Simulation summary

orthorhombic IrLa₂Si₃ in Fmmm, #69 by r2SCAN -> bulk modulus 103 GPa
orthorhombic AlCuHf in Imma, #74 by r2SCAN -> bulk modulus 136 GPa
tetragonal ordered SrSnAs₀.₅P₀.₅ in P4mm, #99 by r2SCAN+rVV10 -> bulk modulus 45 GPa
monoclinic Pb₂PdSe₂O₆Cl₂ in P2₁/c, #14 by r2SCAN -> bulk modulus 36 GPa
hexagonal Sn₂FeSc₆ in P-62m, #189 by r2SCAN -> bulk modulus 72 GPa
monoclinic PdAg₂F₄ in P2₁/c, #14 by r2SCAN -> bulk modulus 58 GPa
Al₃Li₄Ge₃O₁₂Br sodalite by r2SCAN -> bulk modulus 56 GPa
tetragonal SnBa₂O₂Se₂ in I4/mmm, #139 by r2SCAN -> bulk modulus 55 GPa
monoclinic C₁₂H₈FeN₂ in P2₁/m, #11 by r2SCAN+rVV10 -> bulk modulus 13 GPa
ZnIn3AsTe4 in P1 by r2SCAN+rVV10 -> bulk modulus 35 GPa
C6H6CdN4O4 in P-1 by r2SCAN+rVV10 -> bulk modulus 19 GPa
tetragonal Ga₇MgSr₂ in P-4m2, #115 by r2SCAN -> bulk modulus 54 GPa
cubic CdNa₆Cl₈ in Fm-3m, #225 by r2SCAN -> bulk modulus 23 GPa
tetragonal Bi₂EuO₄I in P4/mmm, #123 by r2SCAN -> bulk modulus 70 GPa
triclinic Fe₂₁O₂₃ in P1, #1 by r2SCAN+U -> bulk modulus 161 GPa
Y4CuTe2Se in P2/m by r2SCAN+rVV10 -> bulk modulus 67 GPa